{"compound": "Rh3PtTe8", "space_group": "C2/m, No. 12", "method": "r2SCAN+rVV10", "distance between the nearest rhodium and tellurium atoms [angstrom]": 2.64, "distance between the nearest platinum and tellurium atoms [angstrom]": 2.69}